Relaxed structures from a DFT study of interstitial O near the interface of Si2N2O on Si(001)

They can include metastable forms and reference structures, such as a clean host or a free molecule. Learned potentials proposed many of the starting structures, and made any amorphous part.

A periodic cell (H8N50O26Si161, charge -2), relaxed in r2SCAN:
245
Lattice="11.5491 0 0 0 11.5491 0 -0.0578 0.2343 28.0609" pbc="T T T"
O 7.354 7.471 0.103
N 11.327 0.249 0.161
N 3.503 3.343 0.352
Si 9.495 3.912 0.727
Si 6.534 11.493 0.679
Si 1.384 0.338 0.89
Si 5.103 3.705 0.928
Si 5.89 7.632 0.873
Si 1.363 7.767 0.91
Si 9.701 0.107 0.983
Si 10.48 7.803 0.982
Si 2.075 4.025 1.145
Si 1.901 9.814 2.016
Si 5.817 1.818 2.112
Si 9.623 5.871 2.082
Si 5.962 9.65 2.095
Si 5.584 5.714 2.194
Si 9.758 9.678 2.225
Si 9.525 2.065 2.254
Si 1.674 2.086 2.414
Si 1.923 5.983 2.368
Si 3.888 9.764 3.361
Si 3.807 1.928 3.494
Si 7.647 5.819 3.454
Si 7.628 1.998 3.6
Si 11.475 5.781 3.602
Si 7.8 9.624 3.551
Si 0.094 9.762 3.584
Si 11.362 2.051 3.744
Si 3.824 5.935 3.699
Si 3.827 0.041 4.875
Si 3.843 3.89 4.884
Si 7.663 3.945 4.911
Si 7.684 7.724 4.903
Si 11.535 7.795 4.891
Si 3.868 7.917 4.903
Si 7.703 11.576 4.901
Si 11.512 0.073 4.999
Si 11.476 3.953 5.058
Si 5.76 0.056 6.235
Si 1.921 0.08 6.287
Si 9.585 0.054 6.329
Si 1.93 3.906 6.282
Si 5.744 3.947 6.278
Si 9.541 3.948 6.35
Si 1.915 7.81 6.252
Si 5.768 7.8 6.28
Si 9.617 7.773 6.276
Si 5.765 1.976 7.598
Si 1.91 5.864 7.596
Si 5.764 9.722 7.647
Si 1.912 1.994 7.655
Si 9.595 1.994 7.671
Si 5.738 5.867 7.658
Si 9.623 5.878 7.674
Si 1.904 9.711 7.659
Si 9.575 9.686 7.688
Si -0.016 2.029 9.011
Si 3.835 1.991 8.976
Si 7.675 1.978 8.998
Si 0.014 5.79 8.995
Si 3.777 5.883 8.974
Si 7.704 5.901 8.987
Si -0.017 9.698 9.025
Si 3.842 9.726 9.029
Si 7.65 9.733 9.063
O 5.752 4.095 9.436
Si 4.193 3.928 10.259
Si 7.308 3.928 10.258
Si 0.007 7.723 10.322
Si 3.813 7.769 10.331
Si -0.015 0.107 10.365
Si 3.835 0.13 10.374
Si 7.667 0.123 10.413
Si 7.66 7.779 10.357
Si -0.001 3.906 10.451
Si 9.475 3.881 11.621
Si 9.619 7.72 11.647
Si 9.618 0.114 11.737
Si 1.914 0.174 11.734
Si 2.039 3.889 11.682
Si 5.723 7.692 11.703
Si 1.916 7.752 11.706
Si 5.731 0.132 11.791
Si 5.737 3.818 12.041
Si 9.636 9.655 12.947
Si 9.575 5.8 13.01
Si 1.9 9.743 12.955
Si 5.698 9.656 12.977
Si 9.654 2.033 13.137
Si 1.927 5.815 13.07
Si 1.897 2.048 13.226
Si 5.75 5.823 13.189
Si 5.722 1.94 13.391
Si 7.674 9.531 14.202
Si 11.494 5.973 14.346
Si 3.772 9.69 14.338
Si 0.002 9.823 14.29
Si 3.825 5.809 14.522
Si 7.712 5.781 14.48
Si 7.779 1.909 14.56
Si -0.03 2.043 14.658
Si 3.751 1.959 14.744
Si -0.023 7.973 15.649
Si 7.683 11.343 15.61
Si 7.618 7.747 15.743
Si 3.764 7.804 15.733
Si 0.005 4.186 15.83
Si 7.834 3.881 15.909
Si 3.78 11.424 15.926
Si 11.438 11.506 15.934
Si 3.802 3.998 16.092
Si 9.571 8.221 16.915
Si 5.848 10.685 16.89
Si 1.841 7.865 17.078
Si 5.653 8.171 17.056
Si 5.899 3.671 17.217
Si 9.383 11.102 17.177
Si 9.752 4.411 17.321
Si 1.794 4.638 17.318
Si 1.813 11.096 17.255
O 9.294 1 18.009
N 1.683 6.299 18.035
N 1.878 9.44 17.992
N 9.122 9.581 18.087
N 6.085 2.191 18.268
H 10.096 3.355 18.301
O 5.323 7.272 18.444
O 1.483 3.508 18.501
Si 9.77 6.574 18.46
N 1.926 0.657 18.609
N 6.308 4.692 18.631
Si 6.156 0.491 18.716
N 8.264 7.141 19.109
Si 1.724 2.203 19.414
Si 5.506 5.978 19.422
Si 8.849 1.456 19.483
Si 6.639 3.261 19.503
Si 8.305 8.837 19.486
N 4.858 11.213 19.611
Si 3.313 0.341 19.705
Si 1.113 6.553 19.678
N 11.02 7.045 19.655
Si 1.647 9.453 19.689
N 7.498 0.476 19.878
H 7.932 6.659 19.938
O 6.821 9.38 19.949
N 3.369 2.05 19.967
N 8.239 3.013 19.973
N 4.109 5.139 20.003
O 0.074 9.661 20.06
N 2.104 7.909 20.347
O 10.118 1.168 20.454
N 2.52 10.627 20.608
Si 4.116 3.413 20.659
Si 10.845 8.395 20.731
Si 5.511 10.011 20.747
O 5.708 3.119 20.847
N 1.335 5.313 20.789
O 6.267 6.472 20.841
N 0.806 2.486 20.943
N 9.225 8.773 20.962
Si 2.996 5.472 21.244
N 4.725 8.592 21.44
Si 7.492 0.333 21.59
Si 10.844 2.069 21.593
Si 8.427 3.262 21.683
O 10.039 3.496 21.794
Si 1.339 3.9 21.784
Si 3.072 8.129 21.808
N 3.056 3.876 21.877
N 6.026 11.132 21.994
H 7.687 4.433 22.13
Si 5.905 7.454 22.11
O -0.02 8.19 22.197
Si 2.417 10.776 22.279
N 8.712 10.976 22.341
N 8.033 1.768 22.494
N 3.051 6.581 22.521
Si 8.68 9.291 22.491
O 3.607 11.726 22.729
N 7.161 8.48 22.76
O 1.07 11.422 22.845
N 2.587 9.258 22.991
Si 5.129 0.323 23.219
N 10.748 1.422 23.217
Si 9.132 0.715 23.412
N 5.164 2.035 23.381
H 6.042 2.534 23.411
N 0.802 4.259 23.437
N 5.377 6.387 23.468
H 6.769 8.829 23.635
Si 11.096 8.074 23.754
Si 0.808 1.086 23.89
O 7.942 6.06 23.86
N 10.527 6.498 23.939
N 9.731 9.126 23.924
N 2.196 2.124 23.959
Si 3.771 5.974 23.992
Si 3.87 2.607 24.3
N 3.491 4.315 24.441
Si 11.313 5.101 24.425
Si 6.523 5.97 24.613
Si 2.192 9.359 24.646
Si 1.885 3.678 24.671
Si 9.204 5.94 24.821
N 5.399 11.356 24.817
N 0.876 8.217 24.853
N 8.513 11.565 24.907
N 9.867 4.351 25.013
H 1.778 10.695 24.953
H 5.209 10.412 25.125
O 6.546 4.469 25.225
Si 9.203 10.038 25.288
N 3.207 6.787 25.408
O 0.563 0.716 25.451
O 3.455 9.298 25.738
O 6.434 7.115 25.773
N 0.667 5.533 25.873
Si 1.511 6.982 25.879
N 4.123 2.079 25.967
Si 5.412 0.976 26.071
N 6.856 1.958 26.134
O 8.076 9.191 26.115
O 8.91 6.681 26.237
N 9.786 1.743 26.31
N 1.627 3.242 26.336
O 10.413 10.496 26.282
Si 8.25 0.984 26.369
Si 9.755 3.436 26.447
Si 10.974 0.487 26.545
Si 6.87 3.623 26.601
Si 7.698 7.704 26.61
Si 3.55 7.944 26.654
Si 2.941 2.441 27.148
Si 0.794 4.421 27.264
N 8.364 3.884 27.363
N 1.991 7.668 27.391
O 5.442 11.661 27.457
O 5.775 4.239 27.575
H 10.03 8.168 27.626
N 10.782 3.985 27.691
O 4.722 8.025 27.725
O 2.408 1.018 27.78
N 8.136 0.298 27.999

A periodic cell (H8N50O26Si161, charge -2), relaxed in r2SCAN:
245
Lattice="11.5491 0 0 0 11.5491 0 -0.0578 0.2343 28.0609" pbc="T T T"
O 7.36 7.46 0.097
N 11.332 0.226 0.161
N 3.504 3.323 0.332
Si 9.494 3.907 0.726
Si 6.548 11.48 0.683
Si 1.392 0.319 0.887
Si 5.102 3.685 0.919
Si 5.898 7.618 0.872
Si 1.373 7.758 0.903
Si 9.707 0.092 0.99
Si 10.496 7.798 0.984
Si 2.09 4.014 1.139
Si 1.922 9.799 2.012
Si 5.824 1.803 2.097
Si 9.645 5.864 2.068
Si 5.971 9.638 2.086
Si 9.541 2.061 2.243
Si 5.606 5.692 2.176
Si 9.767 9.664 2.244
Si 1.691 2.075 2.399
Si 1.941 5.978 2.353
Si 7.661 5.817 3.423
Si 3.918 9.751 3.357
Si 3.823 1.92 3.477
Si 7.637 1.987 3.575
Si 11.495 5.781 3.582
Si 7.796 9.615 3.557
Si 0.124 9.734 3.585
Si 11.379 2.028 3.722
Si 3.847 5.925 3.681
Si 3.852 3.88 4.867
Si 7.692 3.941 4.878
Si 7.696 7.701 4.907
Si 0.015 7.77 4.906
Si 3.895 7.899 4.906
Si 3.857 11.585 4.87
Si 7.716 11.578 4.898
Si 0.009 0.056 4.98
Si 11.51 3.943 5.021
Si 5.767 3.939 6.24
Si 1.96 0.064 6.282
Si 5.778 0.059 6.25
Si 1.951 3.897 6.268
Si 9.576 3.933 6.305
Si 1.953 7.791 6.258
Si 5.787 7.802 6.302
Si 9.634 7.767 6.267
Si 9.625 11.559 6.283
Si 1.976 1.989 7.638
Si 5.802 2.012 7.598
Si 9.684 1.958 7.579
Si 1.972 5.839 7.594
Si 5.763 5.839 7.63
Si 9.644 5.856 7.635
Si 1.921 9.7 7.643
Si 5.772 9.723 7.66
Si 9.586 9.672 7.673
Si 7.773 1.953 8.895
Si 0.036 1.992 8.98
Si 3.892 2.024 9.002
Si 0.047 5.819 8.965
Si 3.845 5.82 9.016
Si 7.713 5.862 8.964
Si -0.005 9.694 9.007
Si 3.841 9.72 9.021
Si 7.663 9.727 9.06
Si 8.005 3.875 10.194
Si 0.012 7.734 10.32
Si 3.829 7.759 10.333
Si -0.004 0.093 10.361
Si 3.841 0.125 10.374
Si 7.665 0.145 10.402
Si 0.097 3.91 10.364
Si 3.772 3.91 10.422
Si 7.653 7.755 10.355
O 6.848 3.608 11.3
Si 9.619 7.734 11.631
Si 9.617 0.112 11.714
Si 1.916 0.169 11.727
Si 9.768 3.897 11.713
Si 5.717 7.717 11.71
Si 1.917 7.763 11.694
Si 5.722 0.159 11.784
Si 1.902 3.899 11.831
Si 5.431 3.858 12.041
Si 9.621 9.662 12.942
Si 9.563 5.846 13.028
Si 1.906 9.746 12.955
Si 5.698 9.684 12.975
Si 9.63 1.998 13.147
Si 1.902 5.877 13.121
Si 5.665 5.863 13.194
Si 1.856 1.991 13.276
Si 5.577 1.951 13.397
Si 7.663 9.547 14.208
Si 3.773 9.694 14.345
Si -0.005 9.823 14.279
Si 11.464 5.986 14.386
Si 7.696 1.953 14.518
Si 7.659 5.763 14.458
Si 3.786 5.819 14.578
Si 11.469 2.037 14.693
Si 3.687 1.936 14.819
Si 7.646 11.381 15.59
Si 7.592 7.741 15.722
Si 11.511 7.99 15.662
Si -0.014 4.181 15.848
Si 3.752 7.823 15.758
Si 7.806 3.887 15.904
Si 11.42 11.49 15.94
Si 3.76 11.401 15.962
Si 3.777 3.995 16.123
Si 9.546 8.218 16.905
Si 5.841 10.679 16.897
Si 1.825 7.864 17.092
Si 5.647 8.172 17.064
Si 5.882 3.659 17.224
Si 9.351 11.116 17.16
Si 9.723 4.421 17.315
Si 1.776 4.638 17.334
Si 1.79 11.085 17.271
O 9.283 1.002 18.009
N 1.664 6.298 18.043
N 1.855 9.434 18.004
N 9.088 9.588 18.059
N 6.08 2.183 18.272
H 10.055 3.359 18.29
O 5.317 7.259 18.441
O 1.464 3.504 18.508
Si 9.759 6.579 18.461
N 1.907 0.65 18.617
N 6.302 4.682 18.631
Si 6.149 0.483 18.723
N 8.25 7.149 19.097
Si 1.711 2.198 19.421
Si 5.498 5.967 19.423
Si 8.842 1.451 19.487
Si 6.634 3.254 19.507
Si 8.29 8.843 19.478
N 4.847 11.208 19.614
Si 3.302 0.335 19.708
Si 1.099 6.55 19.689
N 11.006 7.042 19.658
Si 1.633 9.448 19.701
N 7.493 0.467 19.88
H 7.91 6.667 19.924
O 6.807 9.377 19.944
N 3.36 2.045 19.961
N 8.232 3.007 19.977
N 4.099 5.13 19.999
O 0.06 9.659 20.064
N 2.092 7.904 20.353
O 10.115 1.163 20.451
N 2.512 10.62 20.612
Si 4.108 3.404 20.659
Si 10.83 8.393 20.733
O 5.7 3.112 20.847
N 1.326 5.306 20.792
O 6.263 6.463 20.837
Si 5.501 10.004 20.75
N 0.799 2.478 20.947
N 9.211 8.775 20.952
Si 2.989 5.463 21.243
N 4.719 8.581 21.438
Si 7.488 0.325 21.593
Si 10.837 2.061 21.597
Si 8.422 3.255 21.689
O 10.033 3.488 21.795
Si 1.333 3.892 21.789
Si 3.067 8.119 21.812
N 3.049 3.868 21.874
N 6.021 11.123 21.993
H 7.679 4.425 22.133
Si 5.901 7.443 22.109
O -0.031 8.185 22.195
Si 2.413 10.767 22.284
N 8.709 10.969 22.341
N 8.029 1.76 22.495
N 3.05 6.57 22.52
Si 8.674 9.285 22.49
O 3.605 11.716 22.729
N 7.157 8.468 22.757
O 1.065 11.412 22.845
N 2.583 9.248 22.992
Si 5.127 0.313 23.221
N 10.744 1.413 23.217
Si 9.129 0.707 23.415
N 5.16 2.026 23.374
H 6.04 2.521 23.421
N 0.799 4.25 23.436
N 5.378 6.373 23.463
H 6.779 8.793 23.648
Si 11.094 8.066 23.756
Si 0.806 1.077 23.891
O 7.945 6.049 23.855
N 10.529 6.489 23.937
N 9.727 9.116 23.921
N 2.193 2.115 23.953
Si 3.772 5.961 23.991
Si 3.867 2.593 24.299
N 3.49 4.303 24.439
Si 11.315 5.093 24.427
Si 6.526 5.956 24.608
Si 2.193 9.35 24.65
Si 1.882 3.667 24.672
Si 9.205 5.929 24.818
N 5.404 11.345 24.815
N 0.876 8.208 24.852
N 8.512 11.556 24.906
N 9.87 4.342 25.008
H 1.781 10.687 24.953
H 5.223 10.399 25.122
O 6.548 4.455 25.216
Si 9.201 10.029 25.286
O 0.564 0.702 25.449
N 3.213 6.779 25.401
O 3.461 9.288 25.733
O 6.438 7.103 25.766
N 0.677 5.52 25.868
Si 1.517 6.972 25.878
N 4.123 2.06 25.96
Si 5.417 0.963 26.073
N 6.86 1.946 26.131
O 8.071 9.181 26.107
O 8.915 6.675 26.232
N 9.792 1.732 26.307
N 1.622 3.224 26.33
O 10.414 10.484 26.276
Si 8.255 0.975 26.371
Si 9.758 3.425 26.443
Si 10.976 0.473 26.546
Si 6.873 3.612 26.596
Si 7.701 7.693 26.605
Si 3.559 7.935 26.65
Si 2.938 2.421 27.14
Si 0.797 4.407 27.264
N 8.367 3.875 27.354
N 2.001 7.66 27.385
O 5.456 11.648 27.458
O 5.772 4.223 27.564
H 10.026 8.182 27.634
N 10.783 3.977 27.686
O 4.733 8.015 27.717
O 2.406 0.995 27.766
N 8.148 0.282 27.995

A periodic cell (H8N50O26Si161), relaxed in r2SCAN:
245
Lattice="11.5491 0 0 0 11.5491 0 -0.0578 0.2343 28.0609" pbc="T T T"
O 7.35 7.469 0.102
N 11.308 0.236 0.168
N 3.485 3.334 0.357
Si 9.473 3.91 0.708
Si 6.521 11.483 0.666
Si 1.364 0.334 0.891
Si 5.086 3.698 0.916
Si 5.885 7.625 0.863
Si 1.347 7.766 0.902
Si 9.677 0.097 0.974
Si 10.456 7.8 0.966
Si 2.058 4.023 1.136
Si 1.876 9.807 2.031
Si 5.796 1.809 2.099
Si 9.595 5.871 2.062
Si 5.943 9.642 2.088
Si 9.498 2.061 2.236
Si 5.567 5.708 2.181
Si 9.714 9.663 2.214
Si 1.651 2.087 2.408
Si 1.898 5.981 2.361
Si 7.623 5.814 3.441
Si 3.882 9.754 3.367
Si 3.788 1.916 3.476
Si 7.602 1.99 3.586
Si 11.44 5.778 3.58
Si 7.76 9.617 3.561
Si 0.041 9.74 3.571
Si 11.329 2.04 3.724
Si 3.806 5.93 3.682
Si 3.809 0.042 4.872
Si 3.808 3.881 4.857
Si 7.644 3.938 4.892
Si 7.656 7.705 4.907
Si 11.49 7.778 4.886
Si 3.851 7.897 4.909
Si 7.668 11.581 4.903
Si 11.451 0.053 4.966
Si 11.432 3.949 5.024
Si 1.884 3.893 6.231
Si 5.714 3.939 6.245
Si 1.881 7.809 6.225
Si 1.865 11.574 6.222
Si 5.734 0.07 6.261
Si 9.511 3.937 6.334
Si 5.751 7.799 6.308
Si 9.577 7.754 6.29
Si 9.545 11.596 6.328
Si 1.805 1.944 7.535
Si 1.867 5.855 7.535
Si 5.714 2.025 7.62
Si 5.708 5.832 7.649
Si 1.884 9.698 7.645
Si 9.526 1.996 7.665
Si 9.551 5.845 7.684
Si 5.75 9.728 7.665
Si 9.559 9.679 7.68
Si 3.694 1.963 8.854
Si 3.728 5.87 8.931
Si 7.62 2.028 9.044
Si 11.488 1.993 8.975
Si -0.015 5.812 8.963
Si 3.821 9.729 9.025
Si 11.518 9.694 9.012
Si 7.634 5.83 9.052
Si 7.647 9.729 9.059
Si 3.525 3.882 10.164
Si 0.004 7.726 10.315
Si 3.816 7.755 10.326
Si -0.022 0.096 10.357
Si 7.66 0.129 10.417
Si 3.825 0.16 10.355
Si 0.019 3.902 10.369
Si 7.648 7.771 10.364
Si 7.829 3.915 10.459
O 4.956 3.645 10.878
Si 9.622 7.73 11.639
Si 9.621 0.109 11.732
Si 1.912 0.17 11.718
Si 5.724 7.725 11.707
Si 1.916 7.768 11.692
Si 5.731 0.167 11.779
Si 1.865 3.909 11.811
Si 9.727 3.896 11.79
Si 6.09 3.867 12.012
Si 5.694 9.692 12.972
Si 9.636 9.657 12.95
Si 1.91 9.75 12.955
Si 1.947 5.881 13.11
Si 9.619 5.868 13.073
Si 9.712 1.974 13.196
Si 5.808 5.857 13.179
Si 1.93 2.003 13.254
Si 5.836 1.974 13.375
Si 7.673 9.537 14.197
Si 3.781 9.703 14.338
Si 0.01 9.83 14.287
Si -0.018 6.002 14.406
Si 3.876 5.801 14.516
Si 7.742 5.787 14.517
Si 7.835 1.9 14.613
Si 0.02 2.038 14.705
Si 3.829 1.995 14.72
Si 7.713 11.328 15.628
Si 3.794 7.808 15.722
Si 0.004 8.006 15.68
Si 7.633 7.766 15.755
Si 7.866 3.882 15.94
Si 0.029 4.193 15.859
Si 3.818 11.445 15.912
Si 11.467 11.494 15.953
Si 3.83 4.01 16.097
Si 9.586 8.226 16.929
Si 5.867 10.691 16.9
Si 1.877 7.873 17.09
Si 5.669 8.177 17.068
Si 5.918 3.673 17.233
Si 9.406 11.101 17.199
Si 1.822 4.65 17.337
Si 1.851 11.107 17.263
Si 9.776 4.414 17.35
O 9.307 1.004 18.01
N 1.706 6.31 18.036
N 1.926 9.45 17.989
N 9.142 9.581 18.091
N 6.096 2.196 18.269
H 10.128 3.345 18.311
O 5.331 7.268 18.436
O 1.514 3.511 18.499
Si 9.787 6.577 18.477
N 1.947 0.664 18.607
N 6.321 4.696 18.634
Si 6.167 0.497 18.728
N 8.273 7.145 19.101
Si 1.742 2.208 19.424
Si 5.513 5.979 19.431
Si 8.863 1.458 19.49
Si 6.653 3.265 19.513
Si 8.314 8.839 19.496
N 4.868 11.21 19.605
Si 3.329 0.345 19.717
Si 1.128 6.56 19.688
N 11.034 7.049 19.655
Si 1.665 9.459 19.691
N 7.509 0.478 19.877
H 7.928 6.661 19.925
O 6.829 9.383 19.938
N 3.386 2.052 19.973
N 8.255 3.017 19.97
N 4.119 5.139 20.005
O 0.086 9.66 20.035
N 2.114 7.915 20.346
O 10.134 1.165 20.451
N 2.527 10.633 20.61
Si 4.129 3.413 20.672
Si 10.858 8.405 20.731
N 1.347 5.312 20.784
O 6.281 6.477 20.838
Si 5.521 10.009 20.75
N 0.817 2.488 20.939
O 5.722 3.122 20.853
N 9.236 8.775 20.962
Si 3.005 5.473 21.248
N 4.732 8.59 21.436
Si 7.499 0.337 21.593
Si 10.855 2.066 21.595
Si 8.442 3.267 21.687
O 10.054 3.496 21.79
Si 1.346 3.902 21.787
Si 3.08 8.132 21.815
N 3.063 3.878 21.882
N 6.031 11.137 21.99
H 7.702 4.441 22.127
Si 5.911 7.453 22.114
O -0.009 8.204 22.196
Si 2.422 10.781 22.284
N 8.719 10.977 22.338
N 8.042 1.771 22.491
N 3.05 6.583 22.523
Si 8.686 9.293 22.493
O 3.611 0.191 22.716
N 7.164 8.485 22.755
O 1.072 11.42 22.846
N 2.599 9.263 22.995
Si 5.131 0.327 23.217
N 10.753 1.423 23.218
Si 9.139 0.715 23.41
N 5.168 2.038 23.387
H 6.046 2.538 23.429
N 0.804 4.262 23.434
N 5.375 6.387 23.466
H 6.767 8.845 23.625
Si 11.098 8.077 23.752
Si 0.81 1.082 23.895
O 7.937 6.06 23.859
N 10.527 6.5 23.931
N 9.732 9.126 23.924
N 2.194 2.124 23.96
Si 3.769 5.974 23.996
Si 3.868 2.607 24.301
N 3.488 4.315 24.447
Si 11.31 5.102 24.417
Si 6.519 5.965 24.611
Si 2.193 9.364 24.649
Si 1.882 3.677 24.671
Si 9.202 5.943 24.815
N 5.392 11.35 24.813
N 0.876 8.221 24.851
N 8.511 11.563 24.902
N 9.864 4.352 25.005
H 1.783 10.701 24.954
H 5.197 10.405 25.116
O 6.536 4.461 25.216
Si 9.197 10.034 25.286
N 3.202 6.786 25.412
O 0.557 0.713 25.457
O 3.451 9.299 25.745
O 6.426 7.103 25.779
N 0.659 5.535 25.871
Si 1.505 6.983 25.876
N 4.112 2.073 25.97
Si 5.398 0.967 26.068
N 6.842 1.949 26.136
O 8.066 9.188 26.11
O 8.909 6.681 26.234
N 9.776 1.739 26.316
N 1.615 3.239 26.335
O 10.401 10.491 26.289
Si 8.239 0.98 26.36
Si 9.745 3.434 26.435
Si 10.963 0.481 26.543
Si 6.856 3.617 26.59
Si 7.692 7.7 26.604
Si 3.543 7.944 26.653
Si 2.925 2.432 27.144
Si 0.779 4.421 27.255
N 8.351 3.883 27.351
N 1.982 7.669 27.393
O 5.424 11.65 27.456
O 5.764 4.232 27.571
H 10.015 8.165 27.609
N 10.768 3.984 27.689
O 4.711 8.021 27.73
O 2.39 1.012 27.788
N 8.119 0.287 27.993

A periodic cell (H8N50O26Si161), relaxed in r2SCAN:
245
Lattice="11.5491 0 0 0 11.5491 0 -0.0578 0.2343 28.0609" pbc="T T T"
O 7.359 7.478 0.104
N 11.326 0.255 0.162
N 3.5 3.351 0.354
Si 9.489 3.929 0.709
Si 6.538 11.501 0.667
Si 1.379 0.352 0.889
Si 5.101 3.716 0.916
Si 5.895 7.641 0.864
Si 1.365 7.784 0.905
Si 9.698 0.125 0.972
Si 10.478 7.826 0.982
Si 2.074 4.042 1.133
Si 1.897 9.83 2.027
Si 5.816 1.829 2.098
Si 9.622 5.889 2.071
Si 5.966 9.663 2.088
Si 9.524 2.088 2.238
Si 5.587 5.725 2.185
Si 9.756 9.705 2.223
Si 1.669 2.107 2.406
Si 1.921 5.999 2.362
Si 7.647 5.837 3.443
Si 3.9 9.791 3.36
Si 3.808 1.943 3.474
Si 7.799 9.654 3.548
Si 7.627 2.017 3.58
Si 11.471 5.801 3.594
Si 0.081 9.787 3.591
Si 11.354 2.073 3.73
Si 3.827 5.954 3.685
Si 3.831 0.075 4.876
Si 7.706 0.063 4.896
Si 3.835 3.905 4.859
Si 7.674 3.958 4.894
Si 7.703 7.745 4.886
Si 11.51 7.812 4.885
Si 3.868 7.935 4.89
Si 11.506 0.108 4.996
Si 11.474 3.971 5.045
Si 5.766 0.108 6.24
Si 5.742 3.97 6.242
Si 1.901 7.866 6.214
Si 5.79 7.877 6.25
Si 1.92 0.121 6.277
Si 9.58 0.063 6.328
Si 1.932 3.929 6.261
Si 9.543 3.949 6.339
Si 9.605 7.761 6.302
Si 1.9 5.912 7.523
Si 5.769 2.044 7.614
Si 5.775 5.919 7.561
Si 1.892 9.755 7.638
Si 5.772 9.778 7.65
Si 1.92 2.034 7.655
Si 9.584 2.005 7.667
Si 9.591 5.842 7.704
Si 9.579 9.692 7.681
Si 3.819 6.18 8.805
Si -0.019 2.003 9.001
Si 3.85 2.019 8.992
Si 7.662 2.009 9.019
Si 0.032 5.805 8.984
Si 7.638 5.84 9.031
Si -0.016 9.702 9.016
Si 3.83 9.857 8.992
Si 7.66 9.734 9.052
O 3.762 5.114 10.029
Si 0.011 7.728 10.315
Si 3.828 7.95 10.283
Si -0.015 0.094 10.371
Si 7.663 0.121 10.416
Si 3.839 0.173 10.398
Si 0.015 3.888 10.411
Si 7.653 3.893 10.425
Si 7.646 7.772 10.354
Si 3.814 3.627 10.672
Si 9.618 7.722 11.63
Si 1.906 0.136 11.748
Si 9.617 0.099 11.736
Si 1.935 7.735 11.666
Si 5.708 7.704 11.677
Si 5.739 0.103 11.796
Si 9.617 3.887 11.762
Si 1.839 3.767 11.934
Si 5.793 3.76 11.899
Si 9.629 9.642 12.949
Si 5.699 9.636 12.988
Si 1.905 9.699 12.958
Si 1.94 5.831 13.098
Si 5.734 5.779 13.099
Si 9.58 5.852 13.056
Si 9.66 1.969 13.192
Si 1.848 1.903 13.36
Si 5.764 1.927 13.35
Si 7.673 9.514 14.208
Si 3.776 9.673 14.342
Si 0 9.803 14.288
Si 11.507 5.975 14.378
Si 3.853 5.777 14.513
Si 7.673 5.759 14.458
Si 7.77 1.892 14.588
Si 3.791 1.949 14.749
Si 11.485 1.996 14.753
Si 7.682 11.319 15.621
Si 7.602 7.722 15.738
Si 3.78 7.78 15.724
Si -0.021 7.972 15.673
Si 7.826 3.876 15.911
Si 0.001 4.178 15.854
Si 3.803 11.407 15.928
Si 11.427 11.452 15.969
Si 3.807 3.985 16.098
Si 9.558 8.184 16.921
Si 5.854 10.664 16.909
Si 1.856 7.849 17.086
Si 5.653 8.155 17.067
Si 5.899 3.658 17.23
Si 9.374 11.072 17.195
Si 9.741 4.403 17.331
Si 1.798 4.631 17.333
Si 1.829 11.085 17.264
O 9.292 0.975 18.01
N 1.688 6.29 18.036
N 1.906 9.426 17.986
N 9.107 9.547 18.076
N 6.088 2.179 18.263
H 10.084 3.316 18.272
O 5.321 7.253 18.44
O 1.487 3.494 18.496
Si 9.77 6.554 18.483
N 1.933 0.648 18.604
N 6.309 4.68 18.63
Si 6.158 0.482 18.728
N 8.26 7.12 19.116
Si 1.727 2.193 19.421
Si 5.505 5.964 19.431
Si 8.854 1.443 19.488
Si 6.645 3.249 19.507
Si 8.298 8.816 19.496
N 4.859 11.201 19.608
Si 3.317 0.332 19.711
Si 1.116 6.544 19.69
N 11.021 7.032 19.658
Si 1.653 9.442 19.688
N 7.499 0.466 19.879
H 7.922 6.638 19.944
O 6.816 9.369 19.938
N 3.373 2.041 19.964
N 8.246 3.004 19.965
N 4.109 5.125 20.003
O 0.073 9.645 20.026
N 2.104 7.9 20.346
O 10.127 1.156 20.448
N 2.516 10.619 20.605
Si 4.119 3.4 20.666
Si 10.847 8.393 20.729
O 5.712 3.105 20.845
N 1.34 5.3 20.787
O 6.267 6.463 20.842
Si 5.513 10 20.752
N 0.811 2.475 20.941
N 9.226 8.769 20.96
Si 3 5.461 21.249
N 4.725 8.581 21.436
Si 7.492 0.328 21.595
Si 10.848 2.058 21.592
Si 8.435 3.259 21.68
O 10.047 3.488 21.784
Si 1.341 3.889 21.788
Si 3.074 8.121 21.812
N 3.058 3.865 21.88
N 6.026 11.127 21.992
H 7.695 4.434 22.119
Si 5.906 7.447 22.113
O -0.015 8.205 22.194
Si 2.417 10.772 22.278
N 8.715 10.972 22.34
N 8.037 1.765 22.489
N 3.049 6.573 22.523
Si 8.681 9.288 22.493
O 3.607 11.731 22.71
N 7.16 8.48 22.753
O 1.07 11.416 22.842
N 2.595 9.255 22.991
Si 5.126 0.322 23.216
N 10.751 1.418 23.216
Si 9.136 0.713 23.409
N 5.166 2.034 23.381
H 6.047 2.528 23.42
N 0.802 4.254 23.436
N 5.376 6.388 23.471
H 6.76 8.841 23.622
Si 11.1 8.08 23.752
Si 0.811 1.08 23.889
O 7.943 6.067 23.861
N 10.532 6.502 23.93
N 9.731 9.125 23.926
N 2.198 2.12 23.96
Si 3.771 5.972 23.997
Si 3.871 2.608 24.298
N 3.489 4.314 24.444
Si 11.315 5.104 24.418
Si 6.525 5.971 24.613
Si 2.199 9.365 24.646
Si 1.884 3.673 24.669
Si 9.208 5.949 24.817
N 5.393 11.356 24.814
N 0.878 8.227 24.853
H 1.796 10.706 24.947
N 8.514 11.568 24.905
N 9.868 4.358 25.009
H 5.214 10.409 25.122
O 6.545 4.468 25.218
Si 9.202 10.039 25.288
N 3.207 6.788 25.413
O 0.565 0.713 25.452
O 3.461 9.3 25.739
O 6.434 7.111 25.781
N 0.665 5.541 25.87
Si 1.509 6.99 25.878
N 4.124 2.083 25.969
Si 5.409 0.976 26.067
N 6.854 1.959 26.136
O 8.071 9.197 26.116
O 8.919 6.691 26.236
N 9.787 1.747 26.313
N 1.624 3.244 26.337
O 10.407 10.499 26.29
Si 8.25 0.989 26.361
Si 9.755 3.441 26.439
Si 10.973 0.488 26.54
Si 6.868 3.626 26.592
Si 7.701 7.707 26.606
Si 3.552 7.948 26.652
Si 2.94 2.446 27.144
Si 0.791 4.43 27.254
N 8.363 3.891 27.357
N 1.99 7.678 27.393
O 5.442 11.661 27.456
O 5.778 4.25 27.572
H 10.026 8.191 27.628
N 10.781 3.993 27.689
O 4.718 8.032 27.733
O 2.411 1.026 27.791
N 8.136 0.305 27.998
